Computed values

Calculations on wurtzite GaN co-doped with Sr (8.33% of cation sites) and Hf (8.33% of cation sites) (stress-free, one quasi-random Ga40Sr4Hf4N48 cell) with DFT-LDA (remark: not checked against measurements) yield a piezoelectric coupling coefficient k$_t$^2 of 2.7 %.
With r²SCAN+rVV10, we obtain for wurtzite ZnO with Na on 8.33% of the cation sites and B on 8.33% of the cation sites (stress-free, one quasi-random Zn40Na4B4O48 cell) (remark: not checked against measurements) a piezoelectric coupling coefficient k$_t$^2 of 12.3 %.
Calculations on wurtzite Zn0.67Mg0.33O with Sr on 16.7% of the cation sites (stress-free, one quasi-random Zn24Mg16Sr8O48 cell) with HSE06 hybrid DFT (remark: not checked against measurements) yield a piezoelectric coupling coefficient k$_t$^2 of 15.5 %.